DFT results

monoclinic HfO2 in P21/c, interstitial Ta, charge +2, spin 1/2, about C1 symmetry, nucleus: O with 3 Hf at 2.11 to 2.32 Å and 1 Ta at 2.19 Å, 2.19 Å from the atom with the most spin | r2SCAN on HSE06 geometries (remark: in a test radical the isotropic part was over 25% off the all-electron value) | isotropic ¹⁷O hyperfine coupling a: -4.86 MHz | axial ¹⁷O hyperfine coupling b (A∥ = a + 2b): -3.01 MHz
α-quartz SiO₂, complex of a substitutional F impurity at the O site and an interstitial H atom (F_{O}–Hᵢ), charge +1, spin 1/2, about C1 symmetry, nucleus: O with 2 Si at 1.57 to 1.62 Å, 2.25 Å from the atom with the most spin | r2SCAN on HSE06 geometries (remark: this charge is never the stable one; in a test radical the isotropic part was over 25% off the all-electron value) | isotropic ¹⁷O hyperfine coupling a: -50.7 MHz | axial ¹⁷O hyperfine coupling b (A∥ = a + 2b): -10.6 MHz